Computed values

Ga₆S₆Te₂Se (#12) by rev-vdW-DF2 → average volume per atom 21 Å3/atom